crystal  space group  theory  result
Sc6MgNi2  Immm  DFT (r2SCAN)  width of the hyperbolic range of photon energy 0.00 eV; chroma C* 2; lightness L* 77; redness a* 1; yellowness b* 1; least plasma energy over polarisations 1.34 eV
ScTa5C5  C2/m  DFT (r2SCAN)  width of the hyperbolic range of photon energy 0.00 eV; chroma C* 2; lightness L* 74; redness a* -2; yellowness b* 1; least plasma energy over polarisations 3.29 eV
pilsenite (Bi4Te3)  -  r²SCAN+D4  width of the hyperbolic range of photon energy 0.00 eV; chroma C* 4; lightness L* 87; redness a* -3; yellowness b* -3; share of sunlight that a flat surface absorbs 36 %
Ti5O2  C2/m  r²SCAN+rVV10  width of the hyperbolic range of photon energy 0.00 eV; chroma C* 4; lightness L* 78; redness a* 0.00; yellowness b* 4; least plasma energy over polarisations 1.71 eV